When an O atom (bonded to 4 In; 3.83 Å from the defect) at interstitial H (charge -1; as a hydroxyl; nearest metals Ga at 2.6 Å, Zn at 2.6 Å, Zn at 2.7 Å, In at 3.0 Å and Ga at 3.2 Å) in amorphous InGaZnO4 is calculated with r2SCAN (remark: not checked against measurements; a learned potential made the glass; it may ionize in a larger cell; metals trap two of the electrons, and in HSE06 such forms are almost never as stable as charge +1; includes a lasting rearrangement of the glass; without the cell's charged background, about 0.2 eV higher per unit of positive charge; with the core hole its sign may differ), the ΔEB(O 1s, initial state) with respect to the pristine-film O average is -0.01 eV and the O 1s binding energy shift without final-state effects, relative to the same atom in the absence of the defect is -0.30 eV.